crystal; space group; method; result
tetragonal MoGa; P4/nmm, #129; r2SCAN; "average volume of molybdenum atoms by Bader partitioning 16.0 Å^3; average volume of gallium atoms by Bader partitioning 14.5 Å^3"
tetragonal La8InBi5; I-4, #82; r2SCAN+rVV10; "La 5d orbital occupancy per atom 2.1; E_F-referenced center of mass of the occupied La 5d partial DOS -1.90 eV; La 4f orbital occupancy per atom 0.1; E_F-referenced center of mass of the occupied La 4f partial DOS -1.50 eV; In 5s orbital occupancy per atom 1.2; E_F-referenced center of mass of the occupied In 5s partial DOS -5.24 eV"
tetragonal Fe5Pt4; I4/mmm, #139; r2SCAN; "DOS at the Fermi level (SOC included) 0.64 per eV per atom; atomization energy per atom with SOC 5.08 eV/atom"
trigonal LaPdCrO6; P-31c, #163; r2SCAN; "effective density of states in the valence band at room temperature 6e+20 cm⁻³; VB1–VB2 splitting in the spin channel of the VBM 0.00 eV; energy spacing ΔE between the α- and β-spin valence-band tops 0.46 eV"
tetragonal Nb4NiB; P4/mcc, #124; r2SCAN; "smallest boron–boron separation d_min 2.45 Å; smallest nickel–nickel separation d_min 2.45 Å; NN Nb–B separation 2.46 Å"
TaNb14Ru; P4/mmm; r2SCAN; "lightness in the CIE L*a*b* color space 82; a* (CIELAB colour) 0.00; b* value 2; C*_ab 2"
rhombohedral Mg2InTaO6; R3, #146; r2SCAN; "density of states effective mass for electrons 2.4 mₑ; CB effective density of states at room temperature 9.5e+19 cm⁻³; CB1–CB2 separation 0.82 eV; hole effective mass 2.6 mₑ; density-of-states mass m_d* for holes 5.9 mₑ; effective density of states in the valence band at room temperature 3.6e+20 cm⁻³"
tetragonal La2Pt4CuSi3; P-4m2, #115; r2SCAN; "DOS at the Fermi level (SOC included) 0.43 per eV per atom; atomization energy per atom with SOC 5.68 eV/atom"
tetragonal HoGa6; P4/nbm, #125; r2SCAN; "ε_2 at 3 eV excluding the intraband (Drude) term 29; ε_2 at 5 eV excluding the intraband (Drude) term 6.1"
orthorhombic C8H18ClLiN2O4; Fdd2, #43; r2SCAN + spin-orbit coupling; electronic band gap at the r2SCAN+SOC level 5.11 eV
hexagonal Ti6Al2P; P-62m, #189; r2SCAN; "NN Ti–P separation 2.46 Å; NN Ti–Al separation 2.70 Å"
tetragonal Ti4NbPd3; P4/mmm, #123; r2SCAN; "logarithmic volume derivative of the magnetic moment 5.15; modulus of hydrostatic compression 149 GPa"